r2SCAN molecular dynamics run on graphite (0001) substrate, one impact of a neutral 48 eV Ar atom, incident along the normal, aimed at a point 0.1 Å from the middle of the widest gap between the top atoms, on a line that passes 1.32 Å from C at the top and 1.36 Å from C at the top, slab at 0 K, depths below the host's highest atom, negative above it (remark: one trajectory, not a mean) finished: distance from the projectile to its nearest atom (at 0.9 fs) = 3.43 Å, distance from the projectile to its nearest atom (at 5.1 fs) = 2.85 Å, distance from the projectile to its nearest atom (at 9.5 fs) = 2.30 Å, distance from the projectile to its nearest atom (at 14.2 fs) = 1.87 Å, distance from the projectile to its nearest atom (at 16.4 fs) = 1.77 Å, distance from the projectile to its nearest atom (at 22.6 fs) = 1.79 Å
r2SCAN molecular dynamics run on Si(100)-(2×1), with one F on each dimer atom, one impact of a neutral 25 eV Ar atom, incident along the normal, on a line that passes 1.28 Å from F 1.5 Å above the top and 1.26 Å from Si at the top, slab at 0 K, depths below the host's highest atom, negative above it (remark: one trajectory, not a mean) finished: distance from the projectile to its nearest atom (at 33.6 fs) = 2.25 Å, distance from the projectile to its nearest atom (at 41.8 fs) = 2.10 Å, distance from the projectile to its nearest atom (at 80.9 fs) = 2.62 Å, distance from the projectile to its nearest atom (at 140 fs) = 2.65 Å, distance from the projectile to its nearest atom (at 161 fs) = 2.96 Å, distance from the projectile to its nearest atom (at 203 fs) = 3.56 Å